Simulation summary

LiCaBN₂ (I4̄m2) | DFT (PBEsol) | elastic constant C33: 95.08 GPa | elastic constant C44: 5.24 GPa | Poisson's ratio (Voigt–Reuss–Hill average): 0.413 | longitudinal acoustic velocity (polycrystalline average): 6.693 km/s | polycrystalline shear wave velocity: 2.575 km/s | ΘD (elastic): 345.5 K
Zr₂Ti₂Ru (R3̄m) | DFT (PBEsol) | elastic constant C33: 223.0 GPa | elastic constant C44: 63.29 GPa | Poisson's ratio (Voigt–Reuss–Hill average): 0.302 | longitudinal acoustic velocity (polycrystalline average): 5.528 km/s | polycrystalline shear wave velocity: 2.944 km/s | ΘD (elastic): 374.7 K
KLiZrF₆ (P312) | DFT (PBEsol) | elastic constant C33: 32.09 GPa | elastic constant C44: 12.83 GPa | Poisson's ratio (Voigt–Reuss–Hill average): 0.295 | longitudinal acoustic velocity (polycrystalline average): 3.807 km/s | polycrystalline shear wave velocity: 2.054 km/s | ΘD (elastic): 270.6 K
Ti₂Zn (P6₃/mmc) | DFT (PBEsol) | elastic constant C33: 220.6 GPa | elastic constant C44: 56.45 GPa | direction-averaged ωp: 3.544 eV | intraband plasma frequency ωp (E ∥ ab): 2.955 eV | Drude plasma frequency for light polarized along c: 4.496 eV | orientationally averaged ρλ figure of merit: 8.836 10⁻¹⁶ Ω m²
CaRh₂Zn₂B (P4/mmm) | hybrid DFT (HSE06) | elastic constant C33: 178.5 GPa | elastic constant C44: 44.10 GPa | Poisson's ratio (Voigt–Reuss–Hill average): 0.255 | longitudinal acoustic velocity (polycrystalline average): 5.601 km/s | polycrystalline shear wave velocity: 3.212 km/s | ΘD (elastic): 422.7 K
ZrNi2B2 (I4/mmm) | DFT (PBEsol) | elastic constant C33: 436.9 GPa | elastic constant C44: 179.2 GPa | direction-averaged ωp: 4.847 eV | intraband plasma frequency ωp (E ∥ ab): 3.909 eV | Drude plasma frequency for light polarized along c: 6.319 eV | orientationally averaged ρλ figure of merit: 9.487 10⁻¹⁶ Ω m²
ReAlB4 (P6/mmm) | DFT (PBEsol) | elastic constant C33: 480.6 GPa | elastic constant C44: 40.30 GPa | Poisson's ratio (Voigt–Reuss–Hill average): 0.315
HfSnS₂Te₂ (P3̄m1) | DFT (LDA) | elastic constant C33: 52.32 GPa | elastic constant C44: 20.25 GPa | Poisson's ratio (Voigt–Reuss–Hill average): 0.259
SrPdSb (P6₃/mmc) | DFT (PBEsol) | elastic constant C33: 64.07 GPa | elastic constant C44: 24.82 GPa | direction-averaged ωp: 4.466 eV | intraband plasma frequency ωp (E ∥ ab): 5.332 eV | Drude plasma frequency for light polarized along c: 1.724 eV | orientationally averaged ρλ figure of merit: 15.36 10⁻¹⁶ Ω m²
BaGa3Si (I4mm) | hybrid DFT (HSE06) | elastic constant C33: 108.3 GPa | elastic constant C44: 53.72 GPa | Poisson's ratio (Voigt–Reuss–Hill average): 0.228 | longitudinal acoustic velocity (polycrystalline average): 4.367 km/s | polycrystalline shear wave velocity: 2.594 km/s | ΘD (elastic): 305.2 K
YTi3Al8 (R3m) | DFT (PBEsol) | elastic constant C33: 201.4 GPa | elastic constant C44: 89.74 GPa | Poisson's ratio (Voigt–Reuss–Hill average): 0.185 | longitudinal acoustic velocity (polycrystalline average): 7.673 km/s | polycrystalline shear wave velocity: 4.770 km/s | ΘD (elastic): 611.5 K
Ni₄AuSn₃ (P4/mmm) | DFT (PBEsol) | elastic constant C33: 172.3 GPa | elastic constant C44: 43.65 GPa | Poisson's ratio (Voigt–Reuss–Hill average): 0.406 | longitudinal acoustic velocity (polycrystalline average): 4.090 km/s | polycrystalline shear wave velocity: 1.624 km/s | ΘD (elastic): 223.0 K
Ga2SbSe4 (I4/m) | hybrid DFT (HSE06) | elastic constant C33: 77.83 GPa | elastic constant C44: 5.83 GPa | Poisson's ratio (Voigt–Reuss–Hill average): 0.207 | longitudinal acoustic velocity (polycrystalline average): 2.539 km/s | polycrystalline shear wave velocity: 1.544 km/s | ΘD (elastic): 169.3 K
Mg2Hg3Te5 (I-4m2) | DFT (PBEsol) | elastic constant C33: 47.56 GPa | elastic constant C44: 17.51 GPa | Poisson's ratio (Voigt–Reuss–Hill average): 0.353 | longitudinal acoustic velocity (polycrystalline average): 2.992 km/s | polycrystalline shear wave velocity: 1.427 km/s | ΘD (elastic): 147.5 K
Ba2Zn2SiAl (P-6m2) | DFT (PBEsol) | elastic constant C33: 67.83 GPa | elastic constant C44: 22.05 GPa | direction-averaged ωp: 3.381 eV | intraband plasma frequency ωp (E ∥ ab): 4.109 eV | Drude plasma frequency for light polarized along c: 0.720 eV | orientationally averaged ρλ figure of merit: 24.27 10⁻¹⁶ Ω m²
Ti₂Pt₂InBi (I4̄2d) | DFT (PBEsol) | elastic constant C33: 188.7 GPa | elastic constant C44: 53.63 GPa | ω_max(Γ) of the simulation cell: 249.6 cm⁻¹ | Poisson's ratio (Voigt–Reuss–Hill average): 0.342 | longitudinal acoustic velocity (polycrystalline average): 4.244 km/s | polycrystalline shear wave velocity: 2.081 km/s
Hf₃NbC₄ (P4/mmm) | DFT (PBEsol) | elastic constant C33: 591.0 GPa | elastic constant C44: 185.7 GPa | Poisson's ratio (Voigt–Reuss–Hill average): 0.194 | longitudinal acoustic velocity (polycrystalline average): 6.758 km/s | polycrystalline shear wave velocity: 4.163 km/s | ΘD (elastic): 599.1 K
Zr₂PtPdSi₂ (P6̄m2) | DFT (PBEsol) | elastic constant C33: 123.2 GPa | elastic constant C44: 65.77 GPa | direction-averaged ωp: 2.939 eV | intraband plasma frequency ωp (E ∥ ab): 2.859 eV | Drude plasma frequency for light polarized along c: 3.094 eV | orientationally averaged ρλ figure of merit: 19.02 10⁻¹⁶ Ω m²
PtAg₈ (I4/mmm) | DFT (PBEsol) | elastic constant C33: 163.0 GPa | elastic constant C44: 62.65 GPa | Poisson's ratio (Voigt–Reuss–Hill average): 0.359 | longitudinal acoustic velocity (polycrystalline average): 3.977 km/s | polycrystalline shear wave velocity: 1.866 km/s | ΘD (elastic): 246.2 K
Rb₂MgSiTe₄ (I4̄2m) | DFT (PBEsol) | elastic constant C33: 49.31 GPa | elastic constant C44: 8.44 GPa | Poisson's ratio (Voigt–Reuss–Hill average): 0.274 | longitudinal acoustic velocity (polycrystalline average): 2.646 km/s | polycrystalline shear wave velocity: 1.477 km/s | ΘD (elastic): 151.6 K
Y₂NiPtC (P4/mmm) | hybrid DFT (HSE06) | elastic constant C33: 310.6 GPa | elastic constant C44: 36.79 GPa | Poisson's ratio (Voigt–Reuss–Hill average): 0.298 | longitudinal acoustic velocity (polycrystalline average): 4.945 km/s | polycrystalline shear wave velocity: 2.651 km/s | ΘD (elastic): 338.8 K
ordered Cd₀.₅Mg₀.₅S₀.₇₅Te₀.₂₅ (R3m) | DFT (PBEsol) | elastic constant C33: 84.85 GPa | elastic constant C44: 13.40 GPa | Poisson's ratio (Voigt–Reuss–Hill average): 0.358 | longitudinal acoustic velocity (polycrystalline average): 4.285 km/s | polycrystalline shear wave velocity: 2.016 km/s | ΘD (elastic): 228.8 K
Na3BiS4 (I-42m) | hybrid DFT (HSE06) | elastic constant C33: 25.14 GPa | elastic constant C44: 9.85 GPa | Poisson's ratio (Voigt–Reuss–Hill average): 0.369 | longitudinal acoustic velocity (polycrystalline average): 3.321 km/s | polycrystalline shear wave velocity: 1.513 km/s | ΘD (elastic): 163.5 K
TiCuB (P3̄m1) | DFT (PBEsol) | elastic constant C33: 254.2 GPa | elastic constant C44: 76.05 GPa | direction-averaged ωp: 3.112 eV | intraband plasma frequency ωp (E ∥ ab): 3.605 eV | Drude plasma frequency for light polarized along c: 1.751 eV | orientationally averaged ρλ figure of merit: 17.94 10⁻¹⁶ Ω m²
MgAl₂Se₄ (I4̄2m) | DFT (r2SCAN) | elastic constant C33: 54.85 GPa | elastic constant C44: 23.27 GPa | Poisson's ratio (Voigt–Reuss–Hill average): 0.285 | longitudinal acoustic velocity (polycrystalline average): 4.324 km/s | polycrystalline shear wave velocity: 2.373 km/s | ΘD (elastic): 268.5 K
TaNbSiC₃ (P3m1) | DFT (PBEsol) | elastic constant C33: 382.3 GPa | elastic constant C44: 28.87 GPa | Poisson's ratio (Voigt–Reuss–Hill average): 0.357 | longitudinal acoustic velocity (polycrystalline average): 6.356 km/s | polycrystalline shear wave velocity: 2.999 km/s | ΘD (elastic): 430.8 K
KAgTe (P6̄m2) | DFT (PBEsol) | elastic constant C33: 28.34 GPa | elastic constant C44: 8.45 GPa | Poisson's ratio (Voigt–Reuss–Hill average): 0.280 | longitudinal acoustic velocity (polycrystalline average): 3.126 km/s | polycrystalline shear wave velocity: 1.730 km/s | ΘD (elastic): 181.6 K
aluminum diboride (P6/mmm) | DFT (PBEsol) | elastic constant C33: 393.5 GPa | Poisson's ratio (Voigt–Reuss–Hill average): 0.218 | longitudinal acoustic velocity (polycrystalline average): 10.79 km/s | polycrystalline shear wave velocity: 6.481 km/s | ΘD (elastic): 1046 K
Ta2Co3Cu (R-3m) | DFT (r2SCAN) (remark: doubtful: the cells may be in different spin or electronic states, so their differences needn't come from the stated change) | elastic constant C33: 446.3 GPa | elastic constant C44: 104.6 GPa
Y₂NiCuC (P4/mmm) | hybrid DFT (HSE06) | elastic constant C33: 237.0 GPa | elastic constant C44: 34.47 GPa | Poisson's ratio (Voigt–Reuss–Hill average): 0.301 | longitudinal acoustic velocity (polycrystalline average): 5.396 km/s | polycrystalline shear wave velocity: 2.880 km/s | ΘD (elastic): 367.5 K
NbIr₄ (I4/m) | HISS | elastic constant C33: 564.4 GPa | elastic constant C44: 266.1 GPa | Poisson's ratio (Voigt–Reuss–Hill average): 0.260 | longitudinal acoustic velocity (polycrystalline average): 5.707 km/s | polycrystalline shear wave velocity: 3.252 km/s | ΘD (elastic): 441.7 K
RbK3S2 (P-4m2) | GAM | elastic constant C33: 33.13 GPa | elastic constant C44: 7.41 GPa | Poisson's ratio (Voigt–Reuss–Hill average): 0.285 | longitudinal acoustic velocity (polycrystalline average): 3.820 km/s | polycrystalline shear wave velocity: 2.096 km/s | ΘD (elastic): 210.1 K